Compound & Symmetry & Functional & Density of states at the Fermi level [per eV per atom] \\
\hline
Sc3Zr3CuTe2 & P-62m & r2SCAN & 0.62 \\
YNiRh2Si2 & Imma & r2SCAN & 0.33 \\